First-principles data

At the HSE06 level, wurtzite-type ZnO with sodium substituted on 25% and indium on 25% of the cation sites (relaxed lattice parameters and positions (zero stress), one Zn$_{24}$Na$_{12}$In$_{12}$O$_{48}$ SQS, no configurational averaging) (remark: this method missed its lab check) shows a theoretical band gap (counting any defect levels) of 1.74 eV.
According to HSE06 on r2SCAN+rVV10 geometries, magnesium and tungsten co-doped GaN, hexagonal BN-like polymorph with planarity enforced, 25% and 8.33% of cation sites respectively (relaxed lattice parameters and positions (zero stress), one Ga$_{32}$Mg$_{12}$W$_4$N$_{48}$ SQS, no configurational averaging) (remark: this method missed its lab check) has a theoretical band gap (counting any defect levels) of 0.94 eV.
According to r2SCAN+rVV10, rock salt Al0.67Sc0.33N with C on 4.17% of the anion sites and O on 4.17% of the anion sites (stress-free, one quasi-random Al32Sc16C2N44O2 cell) (remark: the same calculation in HSE06 missed its lab check) has a theoretical band gap (counting any defect levels) of 1.61 eV.
According to HSE06 on r2SCAN+rVV10 geometries, Pca2₁ Hf$_{0.5}$Zr$_{0.5}$O$_2$ with 6.25% Er on cation sites, compensated by vacancies on 1.56% of O sites ((001) epitaxial film, biaxial strain of -2%, alloy modelled by one Hf$_{15}$Zr$_{15}$Er$_2$O$_{63}$ SQS, spatially uniform switching where the spacer layers turn polar and the polar layers turn into spacers) (remark: 4f levels left out) has a theoretical band gap (at the transition state) of 5.18 eV.